Calculated properties

| Compound | Space group | System | Functional | Remark | Result |
|---|---|---|---|---|---|
| gas-phase reaction RuO4 + SiCl(OSiH3)3 → RuO3(OSi(OSiH3)3)Cl | - | second reactant: a molecular model of a chloride; surface modeled: silica | PBE0-D3(BJ)//ωB97X-D3(BJ) | not checked against measurements | ΔH‡ (298 K, singlet path, vs. separated reactants) 124.0 kJ mol⁻¹ |
| Ti-doped layered hexagonal Al0.75Sc0.25N with charge-compensating cation vacancies (Ti on 18.8%, vacancies on 6.25% of cation sites), layers held flat | - | zero external stress, random alloy modelled by one Al24Sc12Ti9N48 SQS | DFT (r2SCAN) | not checked against measurements | energy relative to the wurtzite-type (B4) structure 25.3 meV per formula unit |
| adsorbed N(CH3)2 on tetragonal MoSi2(112) (Si termination, Si precoverage 14.5 nm⁻²) | - | in-plane cell area 1.65 nm² | RPBE//rev-vdW-DF2 | the same calculation in rev-vdW-DF2 missed its lab check on clean surfaces; the surface itself rearranges; the search may have missed a lower arrangement of the layer; the clean surface's cell may differ in width | adsorption energy penalty vs. the clean surface (positive = weaker binding) 0.12 eV |
| wurtzite Al0.67Sc0.33N with Be on 2.08% of the cation sites and O on 2.08% of the anion sites | - | stress-free, one quasi-random Al31Sc16BeN47O cell | DFT-LDA | the same calculation in HSE06 missed its lab check | calculated energy gap (counting any defect levels) 3.12 eV |
| clean W(110) surface | - | inhibitor layer of (diethylamino)trimethylsilane (bound by SiMe3(NEt2) → SiC7H18N* + ½ H2), A = 1.48 nm² per cell | rev-vdW-DF2//r2SCAN+rVV10 | r2SCAN+rVV10 missed its lab check on layers' densities and losses | differential adsorption reaction energy per molecule, 0 → 0.7 molecules/nm² (negative = exothermic) -1.26 eV; differential adsorption reaction energy per molecule, 0.7 → 1.3 molecules/nm² (negative = exothermic) -1.06 eV; differential adsorption reaction energy per molecule, 1.3 → 2 molecules/nm² (negative = exothermic) -0.94 eV |
| α-cristobalite SiO2(101) with 4.9 single silanols per nm² | - | C atom (in C9H23HfN3; bonded to H, N and C) of the adsorbed product of the step O-Hf(NEtMe)3* + H → O-Hf(NEtMe)2(NMeCHMe)* + H2 (earlier: Hf(NEtMe)4 binds at O-H and loses NEtMe as HNEtMe), coverage 0.61 per nm² | HSE06 ΔSCF on r2SCAN+rVV10 geometries | its lab check passed, but had no case like this; the product may have lower forms; about the mean of a spin-split line | BE(C 1s) relative to E_vac of the surface prior to adsorption (single-line experimental calibration) 289.85 eV |
| elementary step cyclo[CCH(O)CH2CH2CHCH]* + O* -> cyclo[CCH(O)CH2CHCHCH]* + OH* on the Ru(10-11) surface | - | - | optB88-vdW//rev-vdW-DF2 | the same calculation in rev-vdW-DF2 missed its lab check | reaction barrier referenced to the separately adsorbed reactants 1.41 eV |
| gaseous Ga(CH2tBu)Cl2 | - | name: dichloro(neopentyl)gallium | ωB97M-V//ωB97X-D3(BJ) | - | Ga 4p weight in the excess-electron MO of the relaxed anion 31 %; Ga 4s weight in the excess-electron MO of the relaxed anion 27 %; Cl 3p weight in the excess-electron MO of the relaxed anion 16 %; C 2p weight in the excess-electron MO of the relaxed anion 12 %; proportion of the added electron's orbital lying outside the occupied shells of the free atoms at the optimized anion geometry 9 %; RMS radius of the excess-electron orbital in the relaxed anion 2.1 Å |
| baddeleyite-type HfO2 | - | Ti at an interstitial site (Ti_i), charge -1, spin 1/2, about C1 symmetry, nucleus: O with 4 Hf at 2.10 to 2.25 Å, 3.24 Å from the atom with the most spin | r2SCAN on HSE06 geometries | - | oxygen-17 quadrupole coupling constant (QCC) -0.93 MHz; atomic spin population (Voronoi partitioning) 0.050 electrons |
| Nb5Ga13 | Cmmm | r²SCAN meta-GGA geometry, axes labelled b, a, c from longest to shortest | HSE06 + Boltzmann transport with a constant mean free path | the same calculation in r2SCAN missed its lab check; so anisotropic that a polycrystal's value can lie far from the mean | Hall carrier concentration nH at 295 K (from the magnitude of the mean RH) 0.780 ×10²² cm⁻³; Hall mobility per nm of mean free path at 295 K 2.82 cm² V⁻¹ s⁻¹ |
| asymmetric Σ9 [1-10] tilt boundary in face-centred cubic rhodium with boundary plane (771) in one grain and (-5-57) in the other | - | - | RPBE | not checked against measurements | ideal work of separation 2.98 J/m² |
| orthorhombic Hf0.5Zr0.5O2(100) film on an amorphous SiO2 substrate | - | interstitial H (charge -1; 0.4 Å into the amorphous SiO2 from the interface; nearest its centre are H at 0.0 Å, Si at 1.6 Å and Zr at 2.1 Å) in a stack | PBEsol on HSE06 geometries | atoms' shifts narrowly missed their lab check; one small model of the interface; the alloy is an ordered stand-in | initial-state Si 2p binding energy shift due to the defect, for a single atom 1.6 Å from the defect centre -0.42 eV; initial-state Zr 3d binding energy shift due to the defect, for a single atom 2.1 Å from the defect centre -0.33 eV; initial-state O 1s binding energy shift due to the defect, for a single atom 2.2 Å from the defect centre -0.59 eV; defect-induced O 1s BE shift without final-state effects (one atom 2.3 Å from the defect center, lower signed value of the 2 site types there) -0.87 eV; initial-state O 1s core-level shift (CLS) in binding energy due to the defect for a single atom at 2.3 Å from its centre (higher in value of 2 inequivalent sites there) -0.53 eV; initial-state O 1s binding energy shift due to the defect, for a single atom 2.4 Å from the defect centre -0.24 eV |
| In-Ga-Zn oxide (amorphous, 1:1:2 metal atomic ratio) | - | O atom (neighbours Zn at 1.88 Å (which has 3 O), Zn at 1.95 Å (4 O), In at 2.17 Å (6 O); H at 2.28 Å; 2.28 Å from the defect) with the most spin in its sphere at interstitial H (charge 0; as H on metal; nearest metals Zn at 1.7 Å, Zn at 2.0 Å, Ga at 2.6 Å, Ga at 3.3 Å and In at 3.3 Å) | LAK on r2SCAN geometries | a learned potential made the glass; the structure isn't a minimum in HSE06; this form is never the stable one in HSE06 | ¹⁷O a_iso -50.0 MHz; ¹⁷O HFC tensor principal value of least magnitude 0.0 MHz; ¹⁷O hyperfine principal value (intermediate in magnitude) 0.0 MHz; ¹⁷O hyperfine principal value (largest in magnitude) -149 MHz |
| Si | Fd-3m | Si_i at the interstitial-type Frank partial, Burgers vector 1/3⟨111⟩, line along ⟨110⟩, fault plane (111), core structure: 5/7 ring, with every atom fourfold, one defect per 15.4 Å of line | DFT (r2SCAN) | - | separation between the most favourable binding site and the centre of the dislocation core in charge state 0 1.7 Å; percentage excess in Voronoi volume, in the pristine core, at its preferred site in charge state 0 3.0 % |
| SiH3OC(CH3)(CHC(CH3)(O))(a) → SiH2OC(CH3)(CHC(CH3)(O))(a) + H(a) on NiSi2 (111) with Si termination | - | - | r2SCAN+rVV10//rev-vdW-DF2 | the same calculation in rev-vdW-DF2 missed its lab check; a lower, chelated state may have been missed | activation energy from the adsorbed reactant 0.73 eV |
| surface step CH3C(O)CHCCHC* + O* → CH2C(O)CHCCHC* + OH* on the (111) face of iridium | - | - | optB88-vdW//rev-vdW-DF2 | the same calculation in rev-vdW-DF2 missed its lab check; the barrier may be too low, as DFT didn't follow the whole path | reaction barrier referenced to the separately adsorbed reactants 1.06 eV |